surface reaction TiHBr3_ads + H_ads → TiBr3_ads + H2_ads on Al-terminated Al3Ti(110) by r2SCAN+rVV10//rev-vdW-DF2 (remark: this method puts whole depositions too far uphill; may include the slab's own magnetism; the program warned about an electronic state) → surface reaction energy ΔE, each adsorbate in its own cell 0.56 eV